DFT results

Crystal; Space group; Functional; Bulk elastic modulus [GPa]
CaSe8Th2Y2; R-3m, #166; r2SCAN+rVV10; 30
As3BGa2; P4_2/mnm, #136; r2SCAN meta-GGA; 82
In7Se4Te8Tl; P1, #1; r2SCAN meta-GGA; 20
Be4SeTe3; I-42m, #121; r2SCAN meta-GGA; 64
Ba2HfTiO6; Fm-3m; r2SCAN meta-GGA; 176
NaBi2FeO6; R3; r2SCAN+U+rVV10; 112
O3RbW; Pm-3m, #221; r2SCAN+rVV10; 226
Al8B14Hg; P-6m2, #187; r2SCAN meta-GGA; 154
AlPt5; P-62m, #189; r2SCAN meta-GGA; 250
Ra(NO3)2 (radium nitrate); P-1, #2; r2SCAN+rVV10; 22
Ca2Cl3FILi; P-1, #2; r2SCAN+rVV10; 17
Pt5PbBi; I4/mmm; DFT-LDA; 195
C4ScTa4; I4/m, #87; r2SCAN meta-GGA; 246
FeO24Ti11; Immm, #71; r2SCAN+U; 226
Ti3ZnO; Cmcm; r2SCAN meta-GGA; 159
YFeGe2O7; C2/m; r2SCAN+U; 117